Simulation summary

r2SCAN ΔSCF on r2SCAN+rVV10 geometries run on hydroxylated α-Al2O3(0001) surface with 15.3 bridging OH groups per nm², W atom (in a molecule with no bond to the surface; bonded to 4 N) of intact adsorbed W(NtBu)2(NMe2)2, adsorbate coverage of 0.73 per nm² (remark: its lab check passed, but had no case like this; its calibration, in a metal, may not carry over; less sure for a transition metal in a compound) finished: core-level W 4f7/2 binding energy (from the vacuum level of the adsorbate-free surface, calibrated to one measured line) = 37.55 eV
LAK ΔSCF on r2SCAN geometries run on W(110)/a-SiO2/W(110) stack with 1.8 extra O atoms per nm², W atom (bonded to 1 O at 2.16 Å, 1 Si at 2.61 Å and 8 W at 2.65 to 3.25 Å; 2.0 Å from the defect's centre; in the electrode's outer plane) at an O vacancy (1.7 Å into the amorphous SiO2 from the electrode's outer plane) in a stack (remark: atoms' shifts narrowly missed their lab check; one small model of the interface; the stack has a lower, rebuilt form) finished: core-level W 4f7/2 binding energy (from the Fermi level, calibrated to one measured line) = 31.05 eV, core-level W 4f binding-energy shift (relative to the mean line inside the electrode without the defect) = -0.13 eV
PBEsol ΔSCF on r2SCAN+rVV10 geometries run on bare W(110) slab, surface W atom (bonded to 10 W, and to O of the adsorbate; 0.1 Å above the adsorbate-free surface's top heavy atom; one of 2 alike) beside intact adsorbed CoCp(CO)2, adsorbate coverage of 0.88 per nm² (remark: its lab check passed, but had no case like this; at best metastable, as a reacted form is lower) finished: core-level W 4f7/2 binding energy (from the Fermi level, calibrated to one measured line) = 31.39 eV, core-level W 4f7/2 binding-energy shift (relative to the substrate's own line) = 0.00 eV
r2SCAN ΔSCF on r2SCAN+rVV10 geometries run on bare Mo(110) slab, W atom (in Cl2W; bonded to 2 Cl, and to 4 Mo of the surface) of reacted WCl6 (split into Cl2W (on Mo) and 4 × Cl (on Mo)), adsorbate coverage of 0.89 per nm² (remark: its lab check passed, but had no case like this; its calibration, in a metal, may not carry over; other products may be lower; less sure for a transition metal in a compound) finished: core-level W 4f7/2 binding energy (from the Fermi level, calibrated to one measured line) = 31.15 eV
r2SCAN ΔSCF on r2SCAN+rVV10 geometries run on clean TiN(100) slab, W atom (in Cl4W; bonded to 4 Cl, and to N and Ti of the surface) of reacted WCl6 (split into Cl4W (on N and Ti) and 2 × Cl (on Ti)), adsorbate coverage of 0.86 per nm² (remark: its lab check passed, but had no case like this; its calibration, in a metal, may not carry over; other products may be lower; less sure for a transition metal in a compound) finished: core-level W 4f7/2 binding energy (from the Fermi level, calibrated to one measured line) = 31.85 eV
PBEsol ΔSCF on r2SCAN+rVV10 geometries run on bare Cu(111) slab, W atom (in Cl3W; bonded to 3 Cl, and to 4 Cu of the surface) of the adsorbed product of the step WCl4* → WCl3* + Cl* (earlier: WCl5 dissociates at its bond to Cl), adsorbate coverage of 1.14 per nm² (remark: its lab check passed, but had no case like this; its calibration, in a metal, may not carry over; the product may have lower forms; about the mean of a spin-split line; less sure for a transition metal in a compound) finished: core-level W 4f7/2 binding energy (from the Fermi level, calibrated to one measured line) = 32.12 eV
PBEsol ΔSCF on r2SCAN+rVV10 geometries run on bare Co(0001), W atom (in F5W; bonded to 5 F, and to Co of the surface) of the adsorbed product of the step WF6 → WF5* + F*, coverage 1.19 per nm² (remark: its lab check passed, but had no case like this; its calibration, in a metal, may not carry over; the product may have lower forms; about the mean of a spin-split line; less sure for a transition metal in a compound) finished: core-level W 4f7/2 binding energy (from the Fermi level, calibrated to one measured line) = 33.66 eV
PBEsol ΔSCF on r2SCAN+rVV10 geometries run on bare Pt(111) slab, W atom (in C4O4W; bonded to 4 C, and to 4 Pt of the surface) of the adsorbed product of the step W(CO)5* → W(CO)4* + CO* (earlier: W(CO)6 dissociates at its bond to CO), adsorbate coverage of 0.94 per nm² (remark: its lab check passed, but had no case like this; the program warned about the relaxation's electronic state; its calibration, in a metal, may not carry over; the product may have lower forms; less sure for a transition metal in a compound) finished: core-level W 4f7/2 binding energy (from the Fermi level, calibrated to one measured line) = 31.01 eV
PBEsol ΔSCF on r2SCAN geometries run on amorphous HfO2 between W(110) electrodes with 6.2 more O per nm², W atom (bonded to 3 O at 2.06 to 2.26 Å and 5 W at 2.69 to 3.20 Å; bonded to the added O; in the electrode's outer plane) at interstitial O (1.4 Å outside the electrode's outer plane) in a stack (remark: atoms' shifts narrowly missed their lab check; one small model of the interface; the stack has a lower, rebuilt form) finished: core-level W 4f7/2 binding energy (from the Fermi level, calibrated to one measured line) = 31.74 eV, core-level W 4f binding-energy shift (relative to the mean line inside the electrode without the defect) = 0.61 eV, initial-state part of the W 4f shift (relative to the mean line inside the electrode without the defect) = 0.72 eV, final-state (screening) part of the W 4f shift (relative to the mean line inside the electrode without the defect) = -0.11 eV
PBEsol ΔSCF on r2SCAN+rVV10 geometries run on hydroxylated (-111) face of monoclinic-phase HfO2 bearing 2.3 terminal and 2.3 bridging OH groups per square nanometer, W atom (bonded to 6 Cl, and to O of the surface) of intact adsorbed WCl6, adsorbate coverage of 0.76 per nm² (remark: its lab check passed, but had no case like this; its calibration, in a metal, may not carry over; at best metastable, as a reacted form is lower; a bond of the surface opens; less sure, as electrons probably drifted into a level that the hole pulls down; less sure for a transition metal in a compound) finished: core-level W 4f7/2 binding energy (from the vacuum level of the adsorbate-free surface, calibrated to one measured line) = 40.54 eV